## B20 RuGe (space group P213), +2% uniaxial strain along [111], other dimensions held
r2SCAN meta-GGA results
energy relative to the unstrained cell: 5.754 meV/atom
uniaxial stress, positive in tension: 6.561 GPa

## ordered Ti1.5Hf0.5Cu (space group P4/mmm)
PET-OMat-S (machine-learned potential) results
shear modulus (Hill average): 43.36 GPa
Young's modulus (Hill average): 115.4 GPa
elastic constant C11: 156.1 GPa
elastic constant C12: 80.30 GPa
elastic constant C13: 102.9 GPa
elastic constant C33: 134.5 GPa

## La2PtCu (space group Amm2)
DFT (PBEsol) results
bulk modulus: 72 GPa

## B6NP5 (space group Pmm2)
r2SCAN meta-GGA results
hole mass (harmonic mean over directions): 0.277 m_e